Computed values

CaPt2Ga2 in #139, (100) face, thickness t = 6.1 Å; MS-B86bl (remark: doubtful); DOS near EF (about ±0.2 eV): 0.359 states/eV per atom
Hf3TiBi4 in #59, 2D sheet, 1L; r2SCAN+SOC (remark: doubtful); DOS near EF (about ±0.2 eV): 0.605 states/eV per atom
NiCu3 in I4/mmm; r2SCAN-L; DOS near EF (about ±0.2 eV): 0.357 states/eV per atom
La3FeC3 in #63, (001) face, thickness t = 5.4 Å; HSE06; DOS near EF (about ±0.2 eV): 0.224 states/eV per atom; spin polarization P close to the Fermi level: 39.98 %; largest local magnetic moment (spin contribution): 1.836 μ_B
MgScHfFe in #99, (110) face, thickness t = 6.5 Å; WC (remark: doubtful); DOS near EF (about ±0.2 eV): 0.892 states/eV per atom
Ti4Nb4Rh in #139, (110) face, thickness t = 13.6 Å; r2SCAN+D3(BJ); DOS near EF (about ±0.2 eV): 1.253 states/eV per atom
MoRhP in #62, (010) face, thickness t = 3.9 Å; HSE06; DOS near EF (about ±0.2 eV): 0.787 states/eV per atom
CaTaN2 in R-3m; r²SCAN; DOS near EF (about ±0.2 eV): 0.319 states/eV per atom; average vF: 5.950 10⁵ m/s
Ni4Cu5 in I4/mmm, (110) surface, 10.5 Å film; PBEsol; DOS near EF (about ±0.2 eV): 1.315 states/eV per atom; spin polarization P close to the Fermi level: -46.64 %; largest local magnetic moment (spin contribution): 0.311 μ_B
SrAgCu in #119; HSE06; DOS near EF (about ±0.2 eV): 0.355 states/eV per atom
Ta6RhPt5 in Immm, (001) surface, 17.8 Å film; r²SCAN; DOS near EF (about ±0.2 eV): 0.680 states/eV per atom
BaIr2 in #212, (001) face, thickness t = 6.7 Å; r²SCAN; DOS near EF (about ±0.2 eV): 0.589 states/eV per atom